When Zr3S2Se3Te in #8 is calculated with MACE-MPA-0 (machine-learned potential) (remark: doubtful: it includes the strain energy of another functional's geometry), the formation energy is -1.32 eV per atom.
We ran PBEsol on PdAl3 in Pnma and found that its density of states within about 0.4 eV of the Fermi level is 0.279 states/eV per atom.
When Hf2Zr4Sn2Ge in #38 is calculated with WC (remark: doubtful: it includes the strain energy of another functional's geometry), the energy of mixing from Hf6Sn2Ge and Zr6Sn2Ge in the P-62m structure is -24.31 meV/atom.
We ran HSE06 on a (110) film of RhCo (about 9 Å thick ({100} on the underlying cubic axes), with Ni for the outermost Co) (remark: doubtful) and found that its work function is 4.48 eV.
We ran BEEF-vdW on the neutral V(Ta) defect in TaNbW2 in #225 (32-site supercell) and found that its density of states within about 0.4 eV of the Fermi level is 0.765 states/eV per atom.
When the Hf(Ti) defect in beta-Al2TiO5 in #63 (on 1 of 6 sublattice sites) is calculated with HSE06, the calculated widest gap near the Fermi level is 4.896 eV and the calculated gap between filled and empty levels is 4.896 eV.
We ran PBEsol on the neutral Bi(i) defect in Pd6AgBi in #123 (32-site supercell, all Δμ = 0 relative to the elemental phases) and found that its formation energy is 3.55 eV.
When the neutral Pt(Zn) defect in HfRhPtZn in #119 (32-site supercell, all Δμ = 0 relative to the elemental phases) is calculated with HSE06 (remark: doubtful: it includes the strain energy of another functional's geometry), the formation energy is -0.22 eV.
When the Pd(Ru) defect (site 1 of 2) in Hf5Ru3 in #123 (on 1 of 12 sublattice sites) is calculated with PBEsol, the density of states within about 0.4 eV of the Fermi level is 0.701 states/eV per atom.
When the Ni(Zn) defect in Zr4ZnN3 in #194 (on 1 of 6 sublattice sites) is calculated with PBEsol, the substitution energy is 0.73 eV.
When a (100)-oriented Ca2MoO5 surface in #5 (thickness t = 12.9 Å) is calculated with HSE06, the mean distance to the nearest neighbour is 1.935 Å, the distance between the film's outermost nuclei is 11.83 Å and the shortest distance between two atoms is 1.757 Å.
We ran PBEsol on a (100)-oriented TiV2N surface in #129 (thickness t = 6.0 Å) and found that its surface energy is 3.01 J/m².
When the neutral Sr(Ba) defect in Ba4SrCa3 in #123 (32-site supercell) is calculated with r2SCAN, the mean outward shift of the defect site's first shell of neighbours is -0.049 Å and the largest shift of a host atom is 0.054 Å.
When Sr substituting for Rb in Rb2MnBr4 in I4/mmm (1 in 8) is calculated with PBEsol+DMFT, the largest lasting moment of a d shell in the paramagnet is 4.860 μB and the largest instantaneous moment of a d shell is 4.875 μB.
When S substituting for O (next to 1 Mg, 2 Sn and 1 Zn) in MgZn3Sn2O8 in C2/m (1 in 16) is calculated with PBEsol+D3 (remark: doubtful: it includes the strain energy of another functional's geometry), the substitution energy is 3.02 eV.
We ran rVV10 on a sheet of HfTiS4 in C2/m (2 layers) and found that its cleavage energy is 0.42 J/m².
We ran Stillinger-Weber (force field) on a (010)-oriented Cd2ZnS2Te surface in #8 (thickness t = 8.3 Å) and found that its surface energy is 0.79 J/m².
We ran HISS on a (110)-oriented ZrNH surface in #216 (thickness t = 3.5 Å) and found that its calculated band gap is 3.73 eV.
When the Zr(Mg) defect in akimotoite (MgSiO3) (on 1 of 8 sublattice sites) is calculated with HSE06, the calculated widest gap near the Fermi level is 5.871 eV, the calculated gap between filled and empty levels is 1.570 eV, the net spin moment of the cell is 2 μB and the largest spin moment on one atom is 0.943 μB. In the lab, undoped MgSiO3 (enstatite, Pbca) shows a band gap of 8.8 eV (300 K, normal-incidence specular reflectance).
When a (100)-oriented MgAgZn2 surface in #119 (thickness t = 8.2 Å) is calculated with r2SCAN, the mean distance to the nearest neighbour is 2.644 Å, the distance between the film's outermost nuclei is 7.163 Å and the shortest distance between two atoms is 2.504 Å.
We ran PBEsol on the neutral V(Ir) defect in LiTaIrAl in #216 (32-site supercell, all Δμ = 0 relative to the elemental phases) and found that its formation energy is 6.08 eV.
We ran mBEEF on CdGeO3 in C2/c (remark: doubtful: it includes the strain energy of another functional's geometry) and found that its formation energy is -1.67 eV per atom.
When SnGe2SiSe7S in #1 is calculated with HSE06, the elastic Debye temperature is 182.2 K.
When KNaTa2O6 in P4/mmm is calculated with SevenNet-0 (machine-learned potential), the shear modulus (Hill average) is 107.1 GPa, the Young's modulus (Hill average) is 270.3 GPa, the elastic constant C11 is 326.7 GPa, the elastic constant C12 is 163.5 GPa, the elastic constant C13 is 78.41 GPa and the elastic constant C33 is 410.4 GPa.